Simulation summary

tetragonal ordered Zr$_{0.5}$Hf$_{0.5}$O$_{2}$ (space group #88) was studied in r2SCAN, where its cell volume per atom equals 11 Å^3/atom.
monoclinic ZrSnS$_{2}$TeSe (space group #6) (1:1 superlattice) was studied in HSE06+D3(BJ) (remark: doubtful: it includes the strain energy of another functional's geometry), where its enthalpy of formation equals -0.9 eV atom⁻¹.
Within mTASK, a 2D sheet of ordered GeSe$_{0.5}$Te$_{0.5}$ (bilayer, parallel stacking, Se above subsurface Ge) (remark: doubtful) is found to have an E$_{vac}$ − E$_{CBM}$ of 2.7 eV.
trigonal Hf$_{3}$Zr$_{3}$Ge$_{2}$N (space group #162) (2:2 superlattice) was studied in HSE06, where its cell volume per atom equals 20 Å^3/atom.
TaTiNbMo3 (space group P2/c) (2 + 2 superlattice) was studied in PBEsol, where its cell volume per atom equals 16 Å^3/atom.
tetragonal ZrGeO$_{4}$ (zirconium germanate) (space group #88) was studied in DD-RSH-CAM, where its photon energy at which the absorption coefficient reaches 10 μm⁻¹ equals 7.338 eV, its reflectivity R(λ = 589 nm) equals 10.38 %, its refractive index at a wavelength of 589 nm equals 1.951, its extinction coefficient at 589 nm equals 0.000, its refractive index at a wavelength of 193 nm equals 2.269 and its extinction coefficient at 193 nm equals 0.000.
Within PET-MAD-S 1.6 (machine-learned potential), orthorhombic LaYIr$_{2}$As$_{2}$ (space group #25) (2:2 superlattice) is found to have a Voigt–Reuss–Hill shear modulus of 25.17 GPa, an E$_{Hill}$ of 70.84 GPa, a ν (Hill average) of 0.407, an aggregate compressional wave velocity V$_{P}$ of 4.016 km s⁻¹, a S-wave velocity of the polycrystalline material of 1.589 km s⁻¹ and a Debye temperature from elastic wave velocities of 193.8 K.
trigonal Ce$_{2}$AgAuGe$_{2}$ (space group #156) (1:1 superlattice) was studied in HSE06, where its calculated energy gap equals 0.0 eV.
Within r2SCAN, cubic AlYAg$_{2}$ (space group #225) is found to have a DOS within ~0.4 eV of E$_{F}$ of 0.371 states/eV per atom.
Within LDA, Ca2Ga4SnGe (space group Cmmm) is found to have a DOS within ~0.4 eV of E$_{F}$ of 0.443 states/eV per atom.
M'-type gadolinium tantalate was studied in HSE06, where its max. atomic spin moment m$_{s}$ equals 6.843 μB.
La2Au2AlInGa4 (space group Pmm2) (1 + 1 superlattice) was studied in r2SCAN+SOC (remark: doubtful: it includes the strain energy of another functional's geometry), where its enthalpy of formation equals -0.7 eV atom⁻¹.
Within r2SCAN+rVV10, Pb3 S1 Se1 Sn1 Te2 (space group #6) (2 + 2 superlattice) is found to have a refractive index at a wavelength of 193 nm of 1.064 and an extinction coefficient at 193 nm of 1.679.
Within PET-OMAD-S (machine-learned potential), tetragonal Ba$_{2}$Cd (space group #139) is found to have an enthalpy of formation of -0.2 eV atom⁻¹.
Within DD-r2SCANH, trigonal Ir$_{2}$TeSeF$_{2}$ (space group #156) (1:1 superlattice) is found to have a calculated energy gap of 1.9 eV.
Within BEEF-vdW, Zr2Sn2S5Se2Te (space group P3m1) (2 + 2 superlattice) is found to have a DOS within ~0.4 eV of E$_{F}$ of 0.188 states/eV per atom.